First-principles data

trigonal HfSSe (P3m1), free-standing 2D crystal, 3 layers / HSE06@PBE / electron affinity χ 4.7 eV
monoclinic ordered In0.25Ga0.75As (Cm), (010) facet, 10.4 Å film / revTPSS / electron affinity χ 4.0 eV
CdI2-type magnesium bromide, free-standing 2D crystal, 2 layers / GGA-PBE / electron affinity χ 2.6 eV
corundum-type indium oxide (R-3c), (0001) facet, 14.6 Å film / HSE06@PBE / electron affinity χ 4.9 eV; vs measured: In2O3 (Ia-3): electron affinity = 4.45 eV